DFT results

Bi2Ir2O7 (bismuth iridate) (space group Imma) by r2SCAN → mean atomic volume 12.5 A^3/atom